We ran LAK on r2SCAN geometries on an O atom (bonded to 1 In, 1 Ga and 1 Zn; 2.98 Å from the defect) at an O vacancy (charge +2; the missing O was bonded to 2 In and 1 Ga; nearest metals Ga at 1.9 Å, In at 2.4 Å, In at 2.6 Å, Ga at 3.5 Å and Ga at 3.5 Å) in InGaZnO4 quenched into the amorphous state at 270 K ps⁻¹ (remark: such values missed their lab check; a learned potential made the glass) and found that its quadrupole coupling C_Q of ¹⁷O is 5.17 MHz.